{"compound": "Ta2GaC MAX phase", "system": "-1.2% uniaxial strain along [1-100]", "method": "MACE-MPA-0 (machine-learned potential)", "V/N [A^3/atom]": 14.4}
{"compound": "CsLiMgO2", "space_group": "C2/m", "method": "DFT (PBEsol)", "V/N [A^3/atom]": 15.0}
{"compound": "TiWNbC3", "space_group": "P3m1", "method": "HISS", "calculated band-gap energy [eV]": 0.00}
{"compound": "LaPd2In", "space_group": "R-3m", "method": "HSE06 hybrid DFT", "calculated band-gap energy [eV]": 0.00}
{"compound": "HfAs", "space_group": "P4/nmm", "method": "HSE06 hybrid DFT", "density of states within about 0.2 eV of the Fermi energy [states/eV per atom]": 0.406, "mean Fermi velocity ⟨v_F⟩ [10⁵ m/s]": 7.217}
{"compound": "TlHfS2Cl", "space_group": "P21/m", "method": "PET-OMat-S (machine-learned potential)", "ΔE_f [eV per atom]": -1.41}
{"compound": "OsBiSb", "space_group": "Pmn21", "method": "TASK", "directional harmonic mean hole mass ⟨1/m_h*⟩⁻¹ [m_e]": 0.417}
{"compound": "chalcopyrite ZnSnAs2", "space_group": "I-42d", "system": "+0.5% biaxial strain in the (001) plane", "method": "optPBE-vdW", "calculated band-gap energy [eV]": 0.00, "experiment": "unstrained ZnSnAs2 (I-42d): band gap 0.7 eV"}
{"compound": "TeF6", "space_group": "Im-3m", "system": "at 8 GPa", "method": "DD-PBE0", "calculated band-gap energy [eV]": 11.37}
{"compound": "Zr4MgSiC2", "space_group": "P-6m2", "method": "DFT (PBEsol)", "remark": "without LO-TO splitting", "maximum zone-center phonon frequency (no LO-TO splitting) [1/cm]": 571}
{"compound": "Be2CdS2Se", "space_group": "Cmc21", "method": "MS-PBEl", "directional harmonic mean hole mass ⟨1/m_h*⟩⁻¹ [m_e]": 0.452}
{"compound": "CaPbTeBr2", "space_group": "P2/m", "method": "optB88-vdW", "electron band mass [m_e]": 0.34}
{"compound": "RhCdIn", "space_group": "Imma", "method": "DFT (PBEsol)", "ΔE_f [eV per atom]": -0.28}
{"compound": "HfZr2C3", "space_group": "P3m1", "system": "+1.6% biaxial strain in the (0001) plane", "method": "HSE06 hybrid DFT", "lattice parameter a [Å]": 3.634, "lattice parameter c [Å]": 8.628, "density [g/cm3]": 6.678, "nearest-neighbor distance averaged over all atoms [Å]": 2.185, "shortest C–X distance (X in the first shell) [Å]": 2.173, "longest center-to-vertex distance in the C coordination polyhedron [Å]": 2.211}
{"compound": "Sc2RuIn", "space_group": "P4/mmm", "system": "at 6 GPa", "method": "r2SCAN meta-GGA", "ΔV/V_0 [%]": -5.244}
{"compound": "In3S2", "space_group": "R-3m", "method": "DFT (PBEsol)", "V/N [A^3/atom]": 23.8}